Computed values

## MoTiPbO6 (P3, trigonal)
r²SCAN results
total magnetic moment per atom: 0.0 μB per atom

## YPdAs (P63mc)
r²SCAN results
heat of formation: -1.3 eV/atom

## Y2SbS3I3 (P21/m, monoclinic)
the learned potential PET-MAD, at its own relaxed structure and not DFT's results
average atomic volume at the MLIP-relaxed geometry: 36.25 Å3/atom
formation energy after relaxation with a machine-learned potential only: -1.493 eV/atom
energy relative to competing phases after MLIP-only relaxation: 30 meV per atom

## NbOsK2O6 (P63mc, hexagonal)
r²SCAN results
largest site-resolved magnetic moment: 1.21 Bohr magnetons
saturation magnetic polarisation Js: 0.00 T
energy gain of the FM state over the most stable alternative spin configuration: -85 meV per magnetic atom